Cr3Si on top of Si(001), with segregated W by r2SCAN with HSE06 band edges (remark: this method failed its lab check) => n-type Schottky barrier 0.53 eV, p-type Schottky barrier 0.59 eV
Sc on top of GaAs(001) by r2SCAN with HSE06 band edges (remark: this method failed a lab check: a barrier's change between two contacts on one III–V crystal; this method failed a lab check: a barrier's change between two nitrides or other such compounds on Si or Ge) => n-type Schottky barrier -0.01 eV, p-type Schottky barrier 1.23 eV [experiment: Sc on GaAs: Schottky barrier for electrons 0.71 eV (film, 1e+16 carriers per cm³, MOCVD-grown GaAs, metal deposited in UHV, I-V)]
Fddd TiSi2(111)/I-42m Zr3GeO8(103) by r2SCAN+rVV10 with HSE06 band edges (remark: this method failed a lab check: a barrier's change between two metals on one substrate) => n-type Schottky barrier 1.37 eV, p-type Schottky barrier 4.34 eV
Fm-3m LaS(100)/Imm2 SrSi6N8(100) by r2SCAN+rVV10 with HSE06 band edges (remark: this method failed a lab check: a barrier's change between two metals on one substrate) => n-type Schottky barrier 1.60 eV, p-type Schottky barrier 2.84 eV
Ni3Si on top of 6H-SiC(000-1) by r2SCAN with HSE06 band edges (remark: this method failed its lab check) => n-type Schottky barrier 0.92 eV, p-type Schottky barrier 1.99 eV
amorphous Er0.6La0.4O1.5/4H-SiC heterojunction by r2SCAN with hybrid band edges (remark: a learned potential made the glass; this method failed a lab check: barrier for electrons; 4f levels left out) => conduction-band offset ΔE_c (barrier for electrons) 0.263 eV
Ti5Si3 on top of Si(111), with segregated Y by r2SCAN with HSE06 band edges (remark: this method failed its lab check) => n-type Schottky barrier 0.29 eV, p-type Schottky barrier 0.83 eV
ZrRu on top of Si(111) by r2SCAN with HSE06 band edges (remark: this method failed its lab check) => n-type Schottky barrier 0.36 eV, p-type Schottky barrier 0.76 eV
ZrSi on top of SiGe(001) by r2SCAN with HSE06 band edges => n-type Schottky barrier 0.50 eV, p-type Schottky barrier 0.54 eV
Au5Sn on Ga2AsSb(001) by r2SCAN with HSE06 band edges (remark: this method failed its lab check) => n-type Schottky barrier 0.27 eV, p-type Schottky barrier 0.15 eV
VIr3 on top of InGaAs2(110) by r2SCAN with HSE06 band edges (remark: this method failed its lab check) => n-type Schottky barrier -0.05 eV, p-type Schottky barrier 0.57 eV
Fm-3m TaN(100)/Fm-3m Cs2TeBr6(100) by r2SCAN+rVV10 with HSE06 band edges (remark: this method failed a lab check: a barrier's change between two metals on one substrate) => n-type Schottky barrier 0.88 eV, p-type Schottky barrier 1.56 eV
YGa2 on top of AlN(000-1) by r2SCAN with HSE06 band edges (remark: this method failed its lab check) => n-type Schottky barrier 2.34 eV, p-type Schottky barrier 3.27 eV
amorphous SiO2 on Ga2AsSb by r2SCAN with hybrid band edges (remark: a learned potential made the glass; this method failed its lab check) => conduction-band offset ΔE_c (barrier for electrons) 3.805 eV, valence-band offset ΔE_v (barrier for holes) 5.62 eV
Pm-3m LaMg(100) on P63/m Sr3GaN3(0001) by r2SCAN+rVV10 with HSE06 band edges (remark: this method failed a lab check: a barrier's change between two metals on one substrate) => n-type Schottky barrier -0.60 eV, p-type Schottky barrier 2.02 eV
LuSi on c-BN(110) by r2SCAN with HSE06 band edges (remark: this method failed its lab check) => n-type Schottky barrier 2.96 eV, p-type Schottky barrier 2.82 eV
I4/mcm Ta5Ge3(211)/Fd-3m Si(111) by r2SCAN+rVV10 with HSE06 band edges (remark: this method failed a lab check: a barrier's change between two metals on one substrate) => n-type Schottky barrier 0.41 eV, p-type Schottky barrier 0.71 eV
TiPdGe on top of BP(110) by r2SCAN with HSE06 band edges (remark: this method failed its lab check) => n-type Schottky barrier 1.08 eV, p-type Schottky barrier 0.87 eV
Re2P on top of β-Ga2O3(001) by r2SCAN with HSE06 band edges (remark: this method failed its lab check) => n-type Schottky barrier 0.65 eV, p-type Schottky barrier 3.53 eV
Pnma IrSi(101)/F-43m GaSb(110) by r2SCAN+rVV10 with HSE06 band edges (remark: this method failed a lab check: a barrier's change between two metals on one substrate) => n-type Schottky barrier 0.46 eV, p-type Schottky barrier 0.16 eV
AuSb2 on Ge(110) by r2SCAN with HSE06 band edges (remark: this method failed its lab check) => n-type Schottky barrier 0.55 eV, p-type Schottky barrier 0.10 eV
amorphous Sc0.6Si0.4O1.03N0.44/GaN heterojunction by r2SCAN with hybrid band edges (remark: a learned potential made the glass; this method failed a lab check: barrier for electrons) => conduction-band offset ΔE_c (barrier for electrons) 2.226 eV
Nb on BeTe(110) by r2SCAN with HSE06 band edges (remark: this method failed a lab check: a barrier's change between two contacts on one III–V crystal; this method failed a lab check: a barrier's change between two nitrides or other such compounds on Si or Ge) => n-type Schottky barrier 1.27 eV, p-type Schottky barrier 1.14 eV
Fd-3m LaPt2(110)/Fd-3m La2Zr2O7(110) by r2SCAN+rVV10 with HSE06 band edges (remark: this method failed a lab check: a barrier's change between two metals on one substrate) => n-type Schottky barrier 1.33 eV, p-type Schottky barrier 4.22 eV